Q: What does r²SCAN give for a slab model of the (10-10) surface of InBiO2 (thickness: approx. 9 Å, indexing: ordered cell, substitution: As for outermost Bi)?
A: The electron work function is 4.45 eV.